Formula  Space group  System  Theory  Remark  E_form [eV]
SnGe3Si10  No. 160  neutral antisite Sn on the Si sublattice (site 9 of 10), vs. pure elements, 42 atoms/cell  HSE06  doubtful: it includes the strain energy of another functional's geometry  0.34